Computed values

Compound  Space group  Case  Functional  Result
A-type Y<sub>2</sub>O<sub>3</sub>  -  ε<sub>biax</sub> = +1.6% in the (0001) plane  mBEEF  energy relative to the unstrained cell 6.088 meV/atom; mean in-plane stress, positive in tension 4.461 GPa
A15 Nb3Sn  Pm-3n  -1.6% uniaxial strain along [001]  MACE-MPA-0 (machine-learned potential)  energy relative to the unstrained cell 2.871 meV/atom; uniaxial stress, positive in tension -3.083 GPa
ordered Sn<sub>0.5</sub>Ge<sub>0.5</sub>  P-3m1, #164  ε<sub>biax</sub> = +1.6% in the (0001) plane  SevenNet-0 (machine-learned potential)  energy relative to the unstrained cell 2.213 meV/atom; mean in-plane stress, positive in tension 0.753 GPa
SnS<sub>2</sub>  Fd-3m, #227  shear strain of +5.4% between the [001] and [110] directions  r²SCAN  energy relative to the unstrained cell 8.320 meV/atom; shear stress 2.086 GPa